Computed values

[DFT (PBEsol)] ordered Sr2CaSn0.5Ge0.5S4 in C2/m: ΔEf = -1.69 eV per atom
[r2SCAN+rVV10] Co2La2Si in R-3m: ΔEf = -0.31 eV per atom
[DFT (PBEsol)] Ni5Ag2 in I4/mmm: ΔEf = 0.13 eV per atom
[DFT (PBEsol)] Cu2La2O5 in P42/m: ΔEf = -2.19 eV per atom
[r2SCAN+rVV10] In6Sn3Te11Se in Cm: ΔEf = -0.36 eV per atom
[r2SCAN meta-GGA] Cu7Fe in Fm-3m (remark: not the ground state): ΔEf = 0.12 eV per atom
[DFT (PBEsol)] In3Co2Ag4Au3 in P3m1: ΔEf = 0.15 eV per atom
[TPSS] CuScS2O8 in C2/m (remark: doubtful: it includes the strain energy of another functional's geometry): ΔEf = -1.65 eV per atom
[r2SCAN meta-GGA] SnCu3O4 in Pc (remark: doubtful: it includes the strain energy of another functional's geometry): ΔEf = -0.83 eV per atom
[RPA@r2SCAN] AgLaSe2 in R-3m: ΔEf = -1.36 eV per atom
[PET-OMat-S (machine-learned potential)] BiTaLi2Se6 in R-3: ΔEf = -0.56 eV per atom
[vdW-DF2] Mg2Pb3S5 in I4/mmm (remark: doubtful: it includes the strain energy of another functional's geometry): ΔEf = -0.99 eV per atom